DFT results

crystal & case & functional & remark & energy of the transition state relative to the gas-phase reactant [eV] \\
\hline
the reaction CH3CH2OH* → CH3CH2O* + H* on Mo(110) precovered with 2.3 acac per nm² & 1.75 nm² cell, acac: acetylacetonate & optB88-vdW//rev-vdW-DF2 & the same calculation in rev-vdW-DF2 missed its lab check on clean surfaces' barriers; the layer has a lower arrangement that the search missed; the barrier may be too high, as the path starts above the reactants' lowest state; any barrier to entering the layer is left out & -0.27 \\